SCAN run on ScAlO3 (R3c), under uniaxial strain of +2% in the [1-100] direction, other dimensions fixed finished: harmonic mean of the directional hole effective masses = 1.062 mₑ
DFT (PBE) run on Na2Li3F5 (I4/mmm) (remark: doubtful) finished: harmonic mean of the directional hole effective masses = 3.593 mₑ
DFT (PBE) run on Sr2HfPbO6 (Fm-3m) finished: harmonic mean of the directional hole effective masses = 1.286 mₑ
PBE+D3(BJ) run on SbSI (Pnma), under biaxial strain of +1% in the (001) plane (remark: doubtful) finished: harmonic mean of the directional hole effective masses = 0.482 mₑ
AM05 run on Cs2LiGaCl6 (Fm-3m) (remark: doubtful) finished: harmonic mean of the directional hole effective masses = 1.359 mₑ
PBE+D3(BJ) run on ZnHgI4 (P-4m2) finished: harmonic mean of the directional hole effective masses = 0.546 mₑ, Voigt–Reuss–Hill shear modulus = 6.37 GPa, Young's modulus (Voigt–Reuss–Hill average) = 16.71 GPa, single-crystal elastic constant C11 = 36.86 GPa, single-crystal elastic constant C12 = 3.59 GPa
PBE+D3(BJ) run on ZrTiCl8 (P2), under biaxial strain of +1% in the (001) plane (remark: doubtful) finished: harmonic mean of the directional hole effective masses = 2.022 mₑ
r2SCAN meta-GGA run on K4ZnAsP (R3m) (remark: doubtful) finished: harmonic mean of the directional hole effective masses = 2.435 mₑ
DFT (PBE) run on MgZn3O4 (Pm), +3% [100]/[001] shear strain finished: harmonic mean of the directional hole effective masses = 0.636 mₑ, strain energy E_s = 1.334 meV/atom, τ_shear = 1.159 GPa
rev-vdW-DF2 run on Sn2ZrTiO6 (Pmm2) (remark: doubtful) finished: harmonic mean of the directional hole effective masses = 0.502 mₑ
DFT (PBE) run on Ba3AsPO8 (R3m), under uniaxial strain of +4.5% in the [0001] direction, other dimensions fixed (remark: doubtful) finished: harmonic mean of the directional hole effective masses = 3.170 mₑ
PBE+D3(BJ) run on Sn3SSe5 (P3m1), under uniaxial strain of -3% in the [0001] direction (remark: doubtful: the gap is so narrow that the bands may be inverted) finished: harmonic mean of the directional hole effective masses = 0.526 mₑ
DFT (PBEsol) run on Ge2HfZrO6 (I4mm), under 6 GPa finished: harmonic mean of the directional hole effective masses = 0.646 mₑ
DFT-LDA run on Pb2SnTiO6 (R3m), under uniaxial strain of -1.6% in the [0001] direction finished: harmonic mean of the directional hole effective masses = 0.797 mₑ
DFT (PBEsol) run on InScN2 (P3m1) finished: harmonic mean of the directional hole effective masses = 0.403 mₑ
r²SCAN+D4 run on high quartz (SiO2), under biaxial strain of -1% in the (11-20) plane (remark: doubtful) finished: harmonic mean of the directional hole effective masses = 2.407 mₑ
vdW-DF-cx run on In3GaSe3S (P3m1) finished: harmonic mean of the directional hole effective masses = 0.118 mₑ
DFT (PBE) run on Mg4HfSiO8 (C2/m), under uniaxial strain of +1% in the [010] direction (remark: doubtful) finished: harmonic mean of the directional hole effective masses = 3.711 mₑ
r2SCAN meta-GGA run on HfSnO4 (P4/mmm), at the lattice parameters of HfTiO4 finished: harmonic mean of the directional hole effective masses = 0.858 mₑ
r2SCAN meta-GGA run on SiSb2O7 (P63/m) (remark: doubtful) finished: harmonic mean of the directional hole effective masses = 3.016 mₑ
DFT (PBE) run on MgZn2O3 (Cm), under biaxial strain of +2% in the (001) plane finished: harmonic mean of the directional hole effective masses = 0.671 mₑ, strain energy E_s = 5.882 meV/atom, avg. in-plane stress (+ = tension) = 3.826 GPa
DFT (PBE) run on Cu2InGaS4 (I-4), -1.5% biaxial strain in the (001) plane finished: harmonic mean of the directional hole effective masses = 0.219 mₑ, strain energy E_s = 2.454 meV/atom, avg. in-plane stress (+ = tension) = -1.229 GPa
DFT (PBEsol) run on kalsilite (KAlSiO4) (P6_3), under biaxial strain of -1% in the (11-20) plane finished: harmonic mean of the directional hole effective masses = 1.967 mₑ, strain energy E_s = 1.664 meV/atom, avg. in-plane stress (+ = tension) = -1.617 GPa
vdW-DF-cx run on Mg2CdZn3O6 (Cm), under uniaxial strain of -2.25% in the [001] direction, other dimensions fixed finished: harmonic mean of the directional hole effective masses = 0.757 mₑ, strain energy E_s = 3.490 meV/atom, stress along the uniaxial loading direction (positive for tension) = -3.880 GPa